According to r²SCAN, orthorhombic InGa3SbAs3 (Amm2) (pressure: 0.5 GPa) has a maximum first-shell Ga–neighbour separation r_max of 2.639 angstrom and a volumetric strain of -0.777 %.
At the r²SCAN level, orthorhombic GaAl2N3 (Immm) shows a maximum first-shell Ga–neighbour separation r_max of 2.088 angstrom.
According to r²SCAN, orthorhombic InGaAsSb (Pmm2) has a maximum first-shell Ga–neighbour separation r_max of 2.645 angstrom.
According to HSE, monoclinic ScGaN2 (P2/m) ((100) in-plane biaxial strain of +2.4%) has a maximum first-shell Ga–neighbour separation r_max of 2.248 angstrom and a perpendicular strain ε⊥ along the (100) normal of -1.519 %.
According to r²SCAN, orthorhombic BaAlGaSe4 (Ama2) (uniaxially strained by -1.5% along [001]) has a maximum first-shell Ga–neighbour separation r_max of 2.440 angstrom and a mean ε_trans of 0.392 %.
At the r2SCAN+D3(BJ) level, monoclinic In2Ga2S3Se (Cm) ((100) in-plane biaxial strain of +3%) shows a maximum first-shell Ga–neighbour separation r_max of 2.620 angstrom and a perpendicular strain ε⊥ along the (100) normal of -2.000 %.
According to r²SCAN, monoclinic SrGa4O7 (C2/c) (uniaxially strained by +0.75% along [010]) has a maximum first-shell Ga–neighbour separation r_max of 1.888 angstrom and a mean ε_trans of -0.204 %.
According to r2SCAN+D3(BJ), orthorhombic InGaS3 (Cmc21) ((010) in-plane biaxial strain of -1.5%) has a maximum first-shell Ga–neighbour separation r_max of 2.332 angstrom and a perpendicular strain ε⊥ along the (010) normal of 1.217 %.